Simulation summary

* adsorbed Ta(NH2)(HI)I3 species on the N-terminated (10-11) facet of ε-phase TaN: rev-vdW-DF2 (remark: some starts fell apart, so it may be short-lived) d(Ta–N) in the adsorbate 2.15 angstrom, d(N–H) in the adsorbate 1.03 angstrom